Computed values

With PBEsol, we obtain for ScInAlN3 [P3m1] (+2% biaxial strain in the (0001) plane) a volume per atom of 11.0 Å3/atom. With rev-vdW-DF2, we obtain for wurtzite InSb [P63mc] (+1.8% shear strain between [1-100] and [0001]) a strain-induced change in total energy of 0.534 meV atom⁻¹ and a shear stress σ_s of 0.260 GPa.